DFT-HSE06 run on Be15Sn16CP32 in P-4 finished: calculated band gap = 0.0 eV
DFT-HSE06 run on BaIr2O6 in P-31m finished: formation energy = -1.2 eV per atom
DFT-r2SCAN run on NbNi₄ in Imma finished: formation energy = -0.2 eV per atom
DFT-r2SCAN run on In₈Ir(PF₆)₇F₆ in P1̄, without spin polarization finished: calculated band gap = 0.3 eV
DFT-r2SCAN run on Pd2Cd in Pnma, neutral Pd vacancy finished: change of the net moment by a vacancy = 0.00 μB
r²SCAN+U run on Ti₇SnV₁₆O₃₂ in I4̄2m finished: density = 4.73 g/cm³, energy above competing phases = 46 meV/atom
DFT-r2SCAN run on CaCu5-type LaCu₅ in P6/mmm finished: shear modulus = 32 GPa, Young's modulus = 87 GPa
DFT-r2SCAN run on Hf₁₁N₁₂ in P1̄, Si in an interstitial position (Siᵢ) (remark: with the framework broken) finished: binding energy of one added Si atom = -3.95 eV
DFT-r2SCAN run on Pt₄Zn₃Al(001) surface in I4/mmm finished: surface energy = 1.6 J/m²
DFT-r2SCAN run on NiIrSi(110) surface in F4̄3m, without spin polarization finished: surface energy = 2.2 J/m²
r²SCAN+U run on Mn16GeSi15O48 in P1 finished: density = 3.86 g/cm³, energy above competing phases = 4 meV/atom
DFT-r2SCAN run on Zr₄MoZn₃ in Im3̄m finished: volume = 18 Å³ per atom
r²SCAN+rVV10 run on Cs₃Hg₄ in C2/m finished: volume = 42 Å³ per atom
r²SCAN+rVV10 run on YRuAl in Pnma finished: volume = 19 Å³ per atom
DFT (LDA) run on Bi₃TeS₆(001) surface in P2₁/m finished: surface energy = 0.3 J/m²
DFT-r2SCAN run on NbBe(010) surface in Cmcm finished: work function = 3.5 eV
DFT-r2SCAN run on Ti2NbAl in Cmcm, (110) surface (remark: on (110), N next to Al and Ti, H to Nb and Ti) finished: energy of NH3's fragments side by side in r2SCAN = -2.53 eV
r²SCAN+rVV10 run on Rb₂Sn₂O₃ in R3̄m finished: density = 4.78 g/cm³, energy above competing phases = -53 meV/atom, cohesive energy = 4.07 eV/atom
optB86b-vdW run on ScSbS₃ in P2₁/m finished: net magnetic moment = 0.0 μB per atom
DFT-r2SCAN run on ZrFe5Si3 in P4/mmm finished: formation energy = -0.4 eV per atom
DFT-r2SCAN run on LaRhGe3 in I4mm, (110) surface finished: surface energy = 1.1 J/m²
DFT-r2SCAN run on Si₂BSb(101) surface in I4̄2d, alternative termination finished: work function = 4.6 eV
DFT-r2SCAN run on Mg₂ReIr₄B₂As in P4/mbm finished: volume = 13 Å³ per atom
DFT-r2SCAN run on La6Rh3Au in Amm2, (011) surface finished: surface energy = 0.8 J/m²
r²SCAN+rVV10 run on LaAl₂Ge₂ in P3̄m1 finished: formation energy = -0.6 eV per atom
r²SCAN+rVV10 run on 1T-NiTe₂ in P3̄m1 finished: exfoliation energy = 36.0 meV/Å²
r²SCAN+rVV10 run on Na₂ZnCl₂F₂ in I4/mmm finished: shear modulus = 24 GPa, Young's modulus = 62 GPa
DFT-r2SCAN run on Ag₂₄ReP₂₃S₂₄ in Cm finished: density = 4.70 g/cm³, energy above competing phases = 92 meV/atom, cohesive energy = 3.25 eV/atom
DFT-r2SCAN run on MnNi₂ in I4₁/amd finished: energy of the cheapest swap of two unlike atoms = 0.35 eV
DFT-r2SCAN run on AgIn₈ in I4/mmm finished: net magnetic moment = 0.0 μB per atom
DFT-HSE06 run on In₃AsTe₃ in Cm finished: calculated band gap = 0.5 eV
DFT-HSE06 run on BaSm₂Mo₄O₁₆ in C2/c (remark: 4f moments left out) finished: net magnetic moment = 0.0 μB per atom